First-principles data

TaMoWReSe8 in Pmm2
functional: PBEsol+SOC
remark: doubtful: it includes the strain energy of another functional's geometry
energy of mixing from TaMo2ReSe8 and TaW2ReSe8 in the Pmm2 structure: 0.205 meV/atom